tetragonal Nb$_{2}$Cu$_{2}$B (P4/mbm) | r²SCAN | net spin moment: 0.00 Bohr magnetons per atom
orthorhombic ordered K$_{0.5}$Li$_{0.5}$O (Cmme) | r2SCANh | net spin moment: 0.00 Bohr magnetons per atom
triclinic LiLu(NO$_{3}$)$_{3}$Cl (P1) | HSE | net spin moment: 0.00 Bohr magnetons per atom
orthorhombic tellurium disulfide (TeS$_{2}$) (P2$_{1}$2$_{1}$2$_{1}$) | r2SCAN+D4 | net spin moment: 0.00 Bohr magnetons per atom